{"formula": "titanium iron phosphide Ti2FeP", "sg": "P21/m", "xc": "r²SCAN", "net magnetization [μ_B/atom]": 0.00}
{"formula": "Tl3AgU2Te6", "sg": "C2/m", "xc": "r2SCAN+rVV10", "ħω_p [eV]": 0.64, "vF,rms [×10⁵ m/s]": 1.72, "product of resistivity and mean free path [×10⁻¹⁶ Ω m²]": 224, "lowest free-carrier plasma energy [eV]": 0.22, "Drude plasma energy (maximum over directions) [eV]": 0.99, "electrical resistivity times electron mean free path (ρ·λ) for transport along the best axis [×10⁻¹⁶ Ω m²]": 101}
{"formula": "NaMnTeO6", "sg": "P-31c", "xc": "r2SCAN + SOC", "MAE/V [MJ/m³]": 0.032, "magnetic anisotropy ΔE [meV per magnetic atom]": 0.022, "magnetization due to electron spin [T]": 0.21}
{"formula": "Pd-Au-Ga compound Pd3Au2Ga8", "sg": "Cmmm", "xc": "r²SCAN", "perceptual lightness L*": 84, "CIELAB red-green coordinate a*": 1, "b*": -1, "chroma in the CIE L*a*b* colour space": 2}